Calculated properties

crystal & symmetry & case & functional & quadrupole coupling constant C$_{Q}$(²⁷Al) [MHz] & local spin population from Voronoi analysis [electrons] \\
\hline
alpha-Al2O3 & R-3c & F on O's site next to a vacancy of Al, charge -1, spin 1/2, about C1 symmetry, nucleus: Al with 6 O at 1.75 to 2.08 Å, 1.94 Å from the atom with the most spin & PBEsol on HSE06 geometries & -5.24 & -0.004 \\
2H-AlN & - & aluminum self-interstitial ($\mathrm{Al_{i}}$), charge 0, spin 1/2, about Cs symmetry, nucleus: Al with 3 N at 1.89 to 1.94 Å and 1 Al at 2.30 Å, with the most spin & DD-PBE0 on HSE06 geometries & -7.45 & 0.175 \\